Computed values

hcp aluminum (P6_3/mmc, No. 194) was studied in LDA, where its density of states within about 0.2 eV of the Fermi level equals 0.406 states/eV per atom and its mean Fermi velocity equals 15.19 10⁵ m/s.
Within HSE06, IrPt2Al3 (Cmmm) is found to have a density of states within about 0.2 eV of the Fermi level of 0.265 states/eV per atom.
W2Ru5Ag (Amm2) was studied in HSE06, where its density of states within about 0.2 eV of the Fermi level equals 0.459 states/eV per atom.
NbAuLi (Cmme, No. 67) (pressure: 12 GPa) was studied in HSE06, where its density of states within about 0.2 eV of the Fermi level equals 0.390 states/eV per atom.
MgY3O (Pm-3m, No. 221) was studied in SCAN+rVV10, where its density of states within about 0.2 eV of the Fermi level equals 0.494 states/eV per atom.
Within r²SCAN, Ti2VAg (P4_2/mmc, No. 131) is found to have a density of states within about 0.2 eV of the Fermi level of 0.884 states/eV per atom.
Zn4SSe3 (Pmmm, No. 47) was studied in SCAN+rVV10, where its density of states within about 0.2 eV of the Fermi level equals 0.235 states/eV per atom.
Within r²SCAN, Sc2AsSe (Pmmn) is found to have a density of states within about 0.2 eV of the Fermi level of 0.367 states/eV per atom, a shear modulus (Hill average) of 58.20 GPa, a Young's modulus (Hill average) of 143.0 GPa, a Poisson's ratio (Hill average) of 0.228, a longitudinal speed of sound in a polycrystal of 5.796 km/s and a transverse speed of sound in a polycrystal of 3.440 km/s.
D03 Cu3Al (+1% (111) biaxial strain) was studied in HSE06, where its density of states within about 0.2 eV of the Fermi level equals 0.222 states/eV per atom, its mean Fermi velocity equals 14.33 10⁵ m/s, its energy relative to the unstrained cell equals 1.641 meV/atom and its mean in-plane stress, positive in tension equals 2.438 GPa.
Within SCAN+rVV10, PtRh3 (P4/mmm, No. 123) (with the lattice vectors of PtAu3) is found to have a density of states within about 0.2 eV of the Fermi level of 1.677 states/eV per atom and a mean Fermi velocity of 3.478 10⁵ m/s.
Within LDA, In4NAs3 (P3m1, No. 156) (pressure: 4.5 GPa) is found to have a density of states within about 0.2 eV of the Fermi level of 0.101 states/eV per atom.
Cs2NaCaF6 (Fm-3m, No. 225) (pressure: 6 GPa) was studied in HSE12s, where its density of states within about 0.2 eV of the Fermi level equals 1.478 states/eV per atom.
Within r²SCAN, tantalum monoboride (TaB) (Cmcm, No. 63) is found to have a density of states within about 0.2 eV of the Fermi level of 0.201 states/eV per atom, a mean Fermi velocity of 6.818 10⁵ m/s, a shear modulus (Hill average) of 227.5 GPa, a Young's modulus (Hill average) of 544.9 GPa, a Poisson's ratio (Hill average) of 0.197 and a longitudinal speed of sound in a polycrystal of 6.532 km/s.
Within optB88-vdW, ZnP2 (P63/mmc) (remark: doubtful) is found to have a density of states within about 0.2 eV of the Fermi level of 0.373 states/eV per atom.
RuPt (P4/mmm) (on the lattice of CoPt) was studied in LDA, where its density of states within about 0.2 eV of the Fermi level equals 1.104 states/eV per atom and its mean Fermi velocity equals 5.956 10⁵ m/s.
ZrNiAuAl (P-3m1, No. 164) was studied in r²SCAN, where its density of states within about 0.2 eV of the Fermi level equals 0.461 states/eV per atom.
MoPt (P4/mmm) was studied in v2-sregTM, where its density of states within about 0.2 eV of the Fermi level equals 0.883 states/eV per atom and its mean Fermi velocity equals 4.473 10⁵ m/s.
YMgAl (Imma, No. 74) (with the lattice vectors of CaMgAl) was studied in PBEsol, where its density of states within about 0.2 eV of the Fermi level equals 0.881 states/eV per atom, its Drude plasma energy (mean over directions) equals 3.897 eV and its resistivity times mean free path, ρλ (mean over directions) equals 14.33 10⁻¹⁶ Ω m².
Within WC, TiCrRu5Ir (Amm2, No. 38) (pressure: 12 GPa) is found to have a density of states within about 0.2 eV of the Fermi level of 0.995 states/eV per atom.
Within WC, CrCoNi2 (P4/mmm, No. 123) (with the lattice vectors of CrCoPt2) is found to have a density of states within about 0.2 eV of the Fermi level of 2.059 states/eV per atom, a mean Fermi velocity of 1.724 10⁵ m/s, a spin polarisation near the Fermi level of 3.21 % and a largest spin moment on one atom of 2.753 μB.
Within PBEsol, In2Te (C2/m, No. 12) (-1.5% (001) biaxial strain) is found to have a density of states within about 0.2 eV of the Fermi level of 0.355 states/eV per atom, an energy relative to the unstrained cell of 3.187 meV/atom and a mean in-plane stress, positive in tension of -0.981 GPa.
Within SCAN, CaRu2GeP (I4mm, No. 107) is found to have a density of states within about 0.2 eV of the Fermi level of 0.476 states/eV per atom.
Hf2In2N (R-3m, No. 166) (pressure: 12 GPa) was studied in LDA, where its density of states within about 0.2 eV of the Fermi level equals 0.366 states/eV per atom.
Within r²SCAN, LuTi2Ga4 (I4/mmm, No. 139) (ε_[001] = +3.6%, uniaxial) is found to have a density of states within about 0.2 eV of the Fermi level of 0.764 states/eV per atom, an energy relative to the unstrained cell of 9.680 meV/atom and a uniaxial stress, positive in tension of 4.883 GPa.